First-principles data

* bare bixbyite In2O3(111), recoil ejection of O from the surface, kick 25° from the outward normal at a random open azimuth to the O atom, which has 3 O-In bonds to the surface and is outermost, 1.78 nm² cell at 0 K, one trajectory after a recoil of 7.03 eV: r2SCAN molecular dynamics gain in potential energy (at 7.05 fs) 1.39 eV, gain in potential energy (at 14.23 fs) 3.51 eV, gain in potential energy (at 25.15 fs) 4.60 eV, gain in potential energy (at 38.99 fs) 5.32 eV, gain in potential energy (at 58.45 fs) 5.58 eV
* chlorinated (-111) facet of m-HfO2 carrying 9.2 Cl per square nanometre, reaction Hf* + 4 Cl* + 4 CH3COOH(g) → Hf vacancy + Hf(CH3COO)4(g) + 4 HCl(g) at a top Hf atom (originally bonded to 4 O and 3 Cl), 1.31 nm² cell: rev-vdW-DF2//r2SCAN+rVV10 (remark: r2SCAN+rVV10 missed its lab check on which materials etch; includes the strain of a crowded layer; may include a rearrangement of the surface) overall reaction energy per atom removed 0.49 eV